{"formula": "LiAl2In3S4Se4", "sg": "P-4", "xc": "PBEsol", "hole mass (harmonic mean over directions) [m_e]": 1.399, "energy of mixing from LiIn5S4Se4 and LiAl5S4Se4 in the P-42m structure [meV/atom]": -10.38}